Within HSE12, TiSn3SSe7 in P3m1 (at 1 GPa) is found to have a calculated smallest direct gap of 1.304 eV.